{"formula": "Sc in place of Mo at the interface of MoSi2(110) on Si(001)", "case": "1.12×10¹⁴ per cm²", "xc": "HSE06 hybrid DFT", "remark": "another sort of site lies lower; a nearly equal site gives another shift; an idealized interface; the same calculation in r2SCAN failed its lab check", "segregation energy from bulk MoSi2 [eV]": -1.28, "ΔΦBn (doped − undoped) [eV]": -0.17}
{"formula": "cubic YAg (111) grown on tetragonal Cu2CdSiTe4 (001)", "xc": "r²SCAN+rVV10", "remark": "this method failed a lab check: work of separation", "work of separation per unit area [J/m^2]": 2.43}
{"formula": "Al0.9375Ga0.0625As/MgSe on GaAs0.6875Sb0.3125(110)", "xc": "HSE06 + SOC", "remark": "this method failed a lab check: barrier for electrons", "conduction-band edge of MgSe above that of Al0.9375Ga0.0625As [eV]": 0.037}
{"formula": "Fe3Si on β-Ga2O3(100)", "xc": "r²SCAN with HSE06 band edges", "remark": "this method failed its lab check", "electron injection barrier [eV]": 0.28, "hole injection barrier [eV]": 3.90}
{"formula": "tetragonal BaCu2O2 (001) grown on monoclinic CaAl4O7 (100)", "xc": "r²SCAN+rVV10", "work of separation per unit area [J/m^2]": 1.57, "minimum distance across the interface d_min [Å]": 1.84, "interfacial dipole energy [eV]": -0.81}
{"formula": "cubic Ge (100)/tetragonal ZnGeAs2 (100) interface, lattice match 2", "xc": "r²SCAN+rVV10 with dielectric-dependent hybrid r²SCAN band edges", "remark": "this method missed its lab check", "valence-band edge of Ge above that of ZnGeAs2 [eV]": 0.24, "conduction-band edge of Ge above that of ZnGeAs2 [eV]": -0.12}
{"formula": "orthorhombic InVO4 (011)/rhombohedral SmSI (0001) interface", "xc": "r²SCAN+rVV10 with HSE06 band edges", "remark": "4f levels left out", "valence-band edge of InVO4 above that of SmSI [eV]": -2.07, "conduction-band edge of InVO4 above that of SmSI [eV]": -0.60}
{"formula": "diamond-type C (110)–AgMg (110) interface", "xc": "r²SCAN+rVV10", "remark": "this method failed its lab check", "interface separation energy [J/m^2]": 2.54, "adhesion work (no more than twice the surface energy of the metal) [J/m^2]": 2.18, "contact angle [degrees]": 0}
{"formula": "P4/mbm Hf3Si2(100) on R3m KNO3(11-20)", "xc": "r²SCAN+rVV10 with HSE06 band edges", "remark": "this method failed a lab check: a barrier's change between two metals on one substrate", "electron injection barrier [eV]": 1.47, "hole injection barrier [eV]": 3.58}
{"formula": "amorphous Ba0.8La0.2O1.1 on GaN", "xc": "r²SCAN with hybrid band edges", "remark": "a learned potential made the glass", "valence-band edge of GaN above that of Ba0.8La0.2O1.1 [eV]": -0.172}
{"formula": "AlSb0.5As0.5/InP heterojunction on a (001) InP substrate", "xc": "HSE06 + SOC", "conduction-band edge of InP above that of AlSb0.5As0.5 [eV]": -0.621, "valence-band edge of AlSb0.5As0.5 above that of InP [eV]": 0.439, "theoretical band gap Eg of AlSb0.5As0.5 [eV]": 1.566, "theoretical band gap Eg of InP [eV]": 1.384}
{"formula": "Si(111)/TiSi(001) heterointerface with C atoms occupying Si sites", "case": "areal density 1.95 × 10¹⁴ cm⁻²", "xc": "r2SCAN meta-GGA", "remark": "another sort of site lies lower; the contact is strongly strained; a lone dopant may differ; an idealized interface; this method failed its lab check", "relative energy (Si site in bulk-like TiSi vs. main interface site) [eV]": 1.76, "ΔE (interstitial in TiSi interior minus main interface site) [eV]": 0.41}
{"formula": "monolayer BiOCl on ZrTe2", "xc": "r²SCAN+rVV10", "unrelaxed separation energy per unit area [J/m^2]": 0.207, "interface distance d [Å]": 3.419, "contact work function [eV]": 5.032, "change in E_vac after adding the 2D layer [eV]": -0.023}
{"formula": "a-Si0.8Ta0.2O1.53N0.38 in contact with GaSb", "xc": "r²SCAN with hybrid band edges", "remark": "a learned potential made the glass; this method failed its lab check", "conduction-band edge of Si0.8Ta0.2O1.53N0.38 above that of GaSb [eV]": 2.53, "valence-band edge of GaSb above that of Si0.8Ta0.2O1.53N0.38 [eV]": 3.318}
{"formula": "cubic TiC (100) grown on monoclinic In2Ge2O7 (010)", "xc": "r²SCAN+rVV10", "remark": "this method failed a lab check: work of separation", "work of separation per unit area [J/m^2]": 1.24}
{"formula": "InP0.5As0.5/Ga0.1875In0.8125As heterojunction on a (001) InP0.5As0.5 substrate", "xc": "HSE06 + SOC", "conduction-band edge of Ga0.1875In0.8125As above that of InP0.5As0.5 [eV]": -0.201, "valence-band edge of InP0.5As0.5 above that of Ga0.1875In0.8125As [eV]": -0.210, "theoretical band gap Eg of InP0.5As0.5 [eV]": 0.814, "theoretical band gap Eg of Ga0.1875In0.8125As [eV]": 0.403}
{"formula": "orthorhombic SrV2O6 (001)/rhombohedral GaGeTe (0001) interface", "xc": "r²SCAN+rVV10 with HSE06 band edges", "valence-band edge of SrV2O6 above that of GaGeTe [eV]": -3.48, "conduction-band edge of SrV2O6 above that of GaGeTe [eV]": -0.08}
{"formula": "oxygen interstitial at the Sc3Si5(11-20)/Si(001) interface", "case": "areal density 1.12 × 10¹⁴ cm⁻²", "xc": "r2SCAN meta-GGA", "remark": "another sort of site lies lower; an idealized interface; this method failed its lab check", "solute segregation energy ΔE_seg referenced to a bulk-like site in Si [eV]": -1.50, "segregation energy from bulk Sc3Si5 [eV]": -1.02, "partitioning energy (bulk Sc3Si5 minus bulk Si) [eV]": -0.47, "ΔΦBn (doped − undoped) [eV]": -0.01}
{"formula": "cubic ZrOS (100)/monoclinic Ba2ZnO3 (001) interface", "xc": "r²SCAN+rVV10 with HSE06 band edges", "valence-band edge of ZrOS above that of Ba2ZnO3 [eV]": 0.73, "conduction-band edge of ZrOS above that of Ba2ZnO3 [eV]": -0.26}
{"formula": "monolayer GeH stacked on monolayer HfSe2", "xc": "HSE06 with r²SCAN's spin-orbit shift", "remark": "unreliable, as it has next to no gap", "theoretical band gap Eg of HfSe2 [eV]": 1.132, "theoretical band gap Eg of GeH [eV]": 1.952}
{"formula": "hexagonal BeO (11-20) grown on SiO2 (101) [I-42d]", "xc": "r²SCAN+rVV10", "minimum distance across the interface d_min [Å]": 1.52}
{"formula": "Ta2C on β-Ga2O3(100)", "xc": "r²SCAN with HSE06 band edges", "remark": "this method failed its lab check", "electron injection barrier [eV]": 0.39, "hole injection barrier [eV]": 3.80}
{"formula": "monolayer GaTe stacked on monolayer ZrS3", "xc": "r²SCAN+rVV10 with HSE06 band edges", "conduction-band edge of GaTe above that of ZrS3 [eV]": 1.002}
{"formula": "Ti5Si3–Si (110) interface, with segregated Bi", "xc": "r²SCAN with HSE06 band edges", "remark": "this method failed its lab check", "electron injection barrier [eV]": 0.26, "hole injection barrier [eV]": 0.86}
{"formula": "largely disordered Ir3Pb in contact with a-ZrO2", "xc": "r²SCAN with HSE06 band edges", "remark": "a learned potential made the glass; doubtful", "hole injection barrier [eV]": 3.244}
{"formula": "orthorhombic Gd3NbO7 (100) grown on monoclinic Zn2V2O7 (021)", "xc": "r²SCAN+rVV10", "work of separation per unit area [J/m^2]": 1.39, "minimum distance across the interface d_min [Å]": 1.77}
{"formula": "tetragonal AgTaF6 (110)/cubic SrTiO3 (110) interface", "xc": "r²SCAN+rVV10 with HSE06 band edges", "valence-band edge of AgTaF6 above that of SrTiO3 [eV]": -0.44, "conduction-band edge of AgTaF6 above that of SrTiO3 [eV]": 1.42}
{"formula": "monoclinic TiO (001) grown on cubic ZrRu (111)", "xc": "r²SCAN+rVV10", "work of separation per unit area [J/m^2]": 3.30, "minimum distance across the interface d_min [Å]": 2.32, "CPD [eV]": -1.19}
{"formula": "cubic PdCu3 (111) on a rhombohedral LiRhO2 (0001) substrate", "xc": "r²SCAN+rVV10 with HSE06 band edges", "remark": "this method failed a lab check: a barrier's change between two metals on one substrate", "electron injection barrier [eV]": 2.22, "hole injection barrier [eV]": 1.17}
{"formula": "Ba on BAs(001)", "xc": "r2SCAN meta-GGA", "γ_int [J/m^2]": -2.62}
{"formula": "Imma BaAg2(011) on C2/c Y2SiO5(10-1)", "xc": "r²SCAN+rVV10", "minimum distance across the interface d_min [Å]": 2.59, "interfacial dipole energy [eV]": -0.97}
{"formula": "crystalline Ni3Pt on amorphous ZrO2 with 4.5 O/nm² between them", "xc": "r2SCAN meta-GGA", "remark": "a learned potential made the glass", "Φm,vac (separated metal slab) [eV]": 6.046, "unrelaxed interfacial separation energy per unit area [J/m^2]": 2.306}